{"compound": "Ga₄InAs₂Sb₃", "space_group": "#160", "system": "+1.5% uniaxial deformation along [0001]", "method": "HISS", "remark": "doubtful", "calculated smallest direct gap [eV]": 0.397}
{"compound": "Ti2AgCu", "space_group": "P4mm", "method": "PET-MAD-S 1.6 (machine-learned potential)", "remark": "without LO-TO splitting", "highest zone-center phonon [cm⁻¹]": 305}
{"compound": "ZrS (zirconium monosulfide)", "space_group": "#129", "method": "r²SCAN", "remark": "doubtful", "mean Fermi velocity [10⁵ m/s]": 4.749}
{"compound": "LiLa2CuO2Se2", "space_group": "P-4m2", "method": "GGA-PBEsol", "bulk modulus [GPa]": 75}
{"compound": "Fe₃Ti₂P₂", "space_group": "#160", "system": "constrained to the Ti₂Ru₃P₂ lattice", "method": "HSE", "remark": "without LO-TO splitting", "highest zone-center phonon [cm⁻¹]": 322}
{"compound": "V₁₀TiZr", "space_group": "#12", "method": "GGA-PBEsol", "formation energy [eV per atom]": 0.09}
{"compound": "beta-gallium(II) sulfide", "space_group": "#194", "system": "under +3.38% shear between [1-100] and [11-20]", "method": "rVV10", "energy relative to the unstrained cell [meV/atom]": 3.059, "shear stress [GPa]": 1.302}
{"compound": "Ga5AlP2As4", "space_group": "R3", "system": "+3.6% uniaxial strain along [1-100]", "method": "GGA-PBEsol", "lowest optical phonon at the zone centre (negative if imaginary) [cm⁻¹]": 59.94}